Calculated properties

NbMoCN in P63mc, no. 186, B_C, 1 in 8 | PET-OMat-S (machine-learned potential) | ΔE_sub 0.48 eV